Computed values

According to r²SCAN, Zn on Si's site in Si2N2O [Cmc21] (charge -2, atom: N with 2 Si at 1.65 Å and 1 Zn at 1.95 Å, 2.0 Å from the defect) has a net Bader charge on N in the ground state of -2.20 e and a defect-induced change in the Bader charge on nitrogen of 0.13 e.

According to HSE06 on r²SCAN geometries, an O atom (bonded to 2 In and 1 Ga at 1.86 to 2.21 Å) in amorphous InGaZnO4 of low density (4.75 g/cm³) (defect-free, quenched sample 8) (remark: such values missed their lab check; a learned potential made the glass) has a C_Q (e²qQ/h) of ¹⁷O of 5.29 MHz.

According to PBE0-D3(BJ)//ωB97X-D3(BJ), electron-impact cracking of TaO2F gas to TaOF⁺ + O + 2e⁻ (remark: not checked against measurements) has a 0 K thermochemical threshold energy of 14.80 eV.

According to r²SCAN, the point defect Ni_Mg in MgO [Fm-3m] (charge-neutral, N↑ − N↓ = 2) has a diagonal element of the isotropic on-site force-constant matrix of Ni of 12.7 eV/Å².

According to ωB97M-V//ωB97X-D3(BJ), the gas-phase dissociative electron attachment e⁻ + OsMe3 → OsMe2 + CH3⁻ (remark: not checked against measurements) has a 0 K thermochemical threshold energy of 2.54 eV.

At the HSE level, the point defect Va_P in zincblende GaP [F-43m] (charge -2, spin 1/2, about C2 symmetry, nucleus: Ga with 3 P at 2.39 to 2.58 Å and 1 Ga at 2.73 Å, 3.25 Å from the atom with the most spin, mean of 2 alike) (remark: this charge is never the stable one; rough, as it's sensitive to the k-mesh; the isotropic part lacks core polarization) shows an isotropic hf interaction constant a of ⁶⁹Ga of 359 MHz and a dipolar hyperfine coupling T(⁶⁹Ga) (A∥ = A_iso + 2T) of 11.0 MHz.

According to LAK on r²SCAN geometries, a Ga atom (neighbours O at 1.80, 1.80 and 1.81 Å; nearest metal Zn at 2.99 Å; 1.82 Å from the defect) at an O vacancy (charge +1; the missing O was bonded to 2 In, 1 Ga and 1 Zn; nearest metals In at 1.7 Å, Ga at 1.8 Å, Zn at 2.6 Å, In at 2.6 Å and Ga at 3.7 Å) in non-crystalline In–Ga–Zn oxide with [In]:[Ga]:[Zn] = 1:3:2 (remark: not checked against measurements; a learned potential made the glass; the isotropic part lacks core polarization; this form is never the stable one in HSE06) has an isotropic ⁶⁹Ga hyperfine interaction A_iso of 178 MHz, a smallest-magnitude principal value of the ⁶⁹Ga hyperfine tensor of 142 MHz, an intermediate-magnitude ⁶⁹Ga A-tensor principal component of 144 MHz and a largest-magnitude ⁶⁹Ga A-tensor principal component of 247 MHz.

At the LC-ωPBE-D3(BJ)/SMD//B3LYP-D4 level, the aqueous cleavage of the Ga-O bond of Ga(OH)2(H2O)-OZn(OH)(H2O)2 (a cluster model of an oxide of In, Ga, Zn or Sn, such as IGZO or ITO) by F⁻ (3 extra explicit H2O, [etchant] = 1 M, incoming ligand coordinates to the metal first) (remark: this method missed its lab check; includes the metal's uptake of water; the metal may hold too few waters; forms with a further bridge, which can be much lower, were left out) shows a relative Gibbs energy of the pre-reactive complex (25 °C, separated reactants as zero) of 7.6 kJ mol⁻¹, a ΔG‡(TS1) vs. separated reactants (Ga–F formation, 25 °C) of 34.4 kJ mol⁻¹, a relative Gibbs energy ΔG of the intermediate (bond uncleaved, incoming non-water group bound to the metal, 25 °C, separated reactants as zero) of 12.6 kJ mol⁻¹, a ΔG of TS2 vs. separated reactants (Ga–O cleavage, 25 °C) of 34.2 kJ mol⁻¹ and a ΔG(separated reactants → product complex) at 25 °C of 26.6 kJ mol⁻¹.

At the a collision-limit estimate on r²SCAN-D4//PBE0-D3(BJ) level, the gas-phase reaction Y(NH2)3 → Y(NH2)2 + NH2 (remark: not checked against measurements) shows a log10 k∞ (s⁻¹), upper bound, 200 °C of -24.3, a log10 k∞ (s⁻¹), upper bound, 300 °C of -16.8 and a log10 k∞ (s⁻¹), upper bound, 400 °C of -11.6.

At the r²SCAN on r²SCAN+rVV10 geometries level, a surface O atom (bonded to H and 2 Al, and to Hf of the adsorbate; donating 2 H bonds to O; level with the adsorbate-free surface's top heavy atom) beside the adsorbed product of the step O-Hf(NEtMe)3* + H2O → O-Hf(NEtMe)2(OH)* + HNEtMe (earlier: Hf(NEtMe)4 binds at O-H and loses NEtMe as HNEtMe) on hydroxylated α-Al2O3 (0001) facet with bridge-bonded OH at a surface concentration of 15.3/nm² (adsorbed at an areal density of 0.73/nm²) (remark: the product may have lower forms) shows an O Bader charge (ground state) of -1.51 e and a Bader charge of O with the core hole (hole charge included) of -0.93 e.

At the rev-vdW-DF2 level, Mo(CO)6 on unpassivated RuAl(110) (intact molecule, surface coverage 1.00 nm^-2) (remark: at best metastable, as a reacted form is lower in r2SCAN+rVV10) shows a d_min(C_ads-Ru_surf) of 1.95 angstrom.

At the CCSD(T)//ωB97X-D3(BJ) level, the gas-phase dissociation SiCl2(OMe2) → SiCl2 + Me2O (remark: not checked against measurements) shows a bond dissociation energy (BDE) at 0 K of 0.66 eV.

At the HSE level, nitrogen substituting for oxygen in amorphous indium gallium oxide with In:Ga = 1:1 (for EF at the conduction band minimum and ½N2 and ½O2 reservoirs, at the oxygen site formerly bound to gallium at 1.98 and 2.04 Å and indium at 2.16 and 2.54 Å) (remark: a learned potential made the glass; not checked against measurements, and a related check on crystals missed; a single hole may be bound too weakly; one site in one model) shows a formation energy at charge 0 of 4.76 eV.

At the r²SCAN+rVV10 level, a shorted capacitor of polar (Pca21) Hf0.5Zr0.5O2 (111) between Co(0001) electrodes (6 cation planes thick, ordered alloy, hcp Co strained to fit the film, abrupt single-domain model, polarization counted from cubic fluorite, planes counted from the interface that the polarization points away from) (remark: not checked against measurements) shows a layer-averaged cation Bader charge (cation layer 1) of 2.57 e, a layer-averaged cation Bader charge (cation layer 2) of 2.67 e, a layer-averaged cation Bader charge (cation layer 3) of 2.67 e, a layer-averaged cation Bader charge (cation layer 4) of 2.67 e, a layer-averaged cation Bader charge (cation layer 5) of 2.67 e and a layer-averaged cation Bader charge (cation layer 6) of 2.52 e.

According to r²SCAN, the Σ11 (332)[1-10] symmetric tilt grain boundary in fcc Cu has a r_max of interstitial sites (site centre to nearest nucleus) of 2.02 angstrom.

At the r²SCAN + T-matrix and Boltzmann transport level, Sn on Si's site in zinc-blende GeSi [F-43m] (ordered model, neutral) (remark: this method missed its lab check; the real, disordered material conducts heat much less well) shows a κ_lat(300 K) at a defect concentration of 1×10¹⁷ cm⁻³ of 127 W/mK, a phonon thermal conductivity at 300 K and a defect density of 1 × 10¹⁸ cm⁻³ of 121 W/mK, a lattice thermal conductivity κl (300 K, 1e19 defects/cm³) of 96.1 W/mK, a lattice contribution to the thermal conductivity at 300 K with 1 × 10²⁰ defects per cm³ of 52.1 W/mK and a phonon thermal conductivity at 300 K and a defect density of 1 × 10²¹ cm⁻³ of 20.2 W/mK.